First-principles data

- WZrS4 (space group P-6m2, no. 187), +2% biaxial strain parallel to (0001): PBEsol theoretical bandgap energy 0.00 eV
- β-indium(III) sulfide, -1.5% biaxial strain parallel to (001): LDA unit-cell parameter a 7.454 Å, lattice constant c 32.86 Å, mass density 4.742 g/cm3, average distance from each atom to its closest neighbor 2.489 Å, d_min(In–first shell) 2.449 Å, longest center-to-vertex distance in the In coordination polyhedron 2.642 Å; vs lab value: unstrained In2S3 (β, I41/amd): a = 10.72 Å, density = 4.61 g/cm³
- Al2Ga3InP2As4 (space group P1, no. 1): PBEsol electron effective mass m* 0.08 mₑ
- BeNaSb (space group P63/mmc, no. 194): r2SCAN (remark: without LO-TO splitting) highest optical phonon frequency at Γ 532 cm^-1
- rhombohedral BTO, biaxially strained by +2.4% in the (0001) plane, cell otherwise fixed: vdW-DF-cx theoretical lowest direct band-gap energy E_dir 2.889 eV; vs lab value: unstrained BaTiO3 (P4mm): smallest direct gap = 3.05 eV (298 K, optical absorption)
- Pb3S2Se (space group P-3m1), +0.75% uniaxial strain along [0001]: PBEsol0 theoretical bandgap energy 1.21 eV
- PbSnO2 (space group Cmc21, no. 36), +1.5% biaxial strain parallel to (001): vdW-DF-C09 total energy per atom referenced to zero strain 2.833 meV/atom, mean in-plane normal stress in the tension-positive convention 1.658 GPa
- Al2B4N5As (space group P3m1, no. 156), with the lattice vectors of Al2B4N5P: PBE+D3(BJ) average distance from each atom to its closest neighbor 1.675 Å, average distance from the As site to its 6 nearest neighbors 2.566 Å